At the hybrid DFT (HSE06) level, K2CoPt2O6 [C2/m, No. 12] shows a calculated energy gap of 3.11 eV.

At the r²SCAN+rVV10 level, Tl3ScSb2Se6 [C2/m, No. 12] shows an electron effective mass at 14° from the c axis of 0.21 m_0, an electron mass in a direction 14° away from the perpendicular to the b–c plane of 0.30 m_0 and an effective electron mass in the b direction of 0.32 m_0.

At the DFT (r2SCAN) level, Eu2LuNbO6 [P21/c] shows a minimum Nb–O interatomic distance of 2.01 Å, a minimum Lu–O interatomic distance of 2.20 Å and a minimum Eu–O interatomic distance of 2.45 Å.

At the hybrid DFT (HSE06) level, Lu2TiO5 [Pnma, No. 62] shows a calculated direct band gap of 5.25 eV and a calculated E_gap with SO coupling of 5.02 eV.

According to DFT (r2SCAN), Sc2FeSn2 [C2/m] has a minimum Fe–Sn interatomic distance of 2.54 Å, a minimum Sc–Fe interatomic distance of 2.89 Å and a minimum Sc–Sn interatomic distance of 2.93 Å.

According to DFT (r2SCAN), MnCuGa [P63/mmc, No. 194] has a 3d-projected local density of states at the Fermi level per eV per manganese atom of 0.38, a 3d-projected local density of states at the Fermi level per eV per copper atom of 0.081, a 4s-projected local density of states at the Fermi level per eV per gallium atom of 0.034 and a 4p-projected local density of states at the Fermi level per eV per gallium atom of 0.26.

According to hybrid DFT (HSE06), C17H15N3S2 [P-1, No. 2] has a calculated energy gap of 3.77 eV.

At the DFT (r2SCAN) level, RbMoO3(IO3) [Pna21] shows a size of the Mo NMR quadrupolar coupling CQ of 4.23 MHz, a frequency of the uppermost Mo NQR line of 1.24 MHz, a Vzz at the I nucleus of -53.8 ×10²¹ V/m², an I-site field-gradient asymmetry parameter of 0.07, a size of the I NMR quadrupolar coupling CQ of 895 MHz and a frequency of the uppermost I NQR line of 268 MHz.